Computed values

MnAl2I2Cl6 [C2/m] by r2SCAN+U+rVV10 => heat of formation -1.45 eV per atom
HfNi12Zn3 [P4/mmm] by r²SCAN => heat of formation -0.20 eV per atom
C10H21Br2N3 [P21, monoclinic] by r2SCAN+rVV10 => heat of formation -0.21 eV per atom
NbMn6Ge6 [P6/mmm] by r²SCAN => heat of formation -0.19 eV per atom
PbLa2S4 [I-42d] by r²SCAN => heat of formation -1.97 eV per atom
InGaBi [P21/m, monoclinic] by r2SCAN+rVV10 => heat of formation 0.07 eV per atom
Ba2Ag3Sn5 [P-4m2] by r²SCAN => heat of formation -0.35 eV per atom
YCuGeSe3 [Cmcm] by r²SCAN => heat of formation -0.92 eV per atom
RbMg2Cd2Sb3 [Pmmm, orthorhombic] by r2SCAN+rVV10 => heat of formation -0.44 eV per atom
HgInAlSe4 [I-4, tetragonal] by r2SCAN+rVV10 => heat of formation -0.69 eV per atom
Ca3Pt7Si4 [C2/m, monoclinic] by r²SCAN => heat of formation -1.00 eV per atom
Co2HfGa [P4/mmm] by r²SCAN => heat of formation -0.31 eV per atom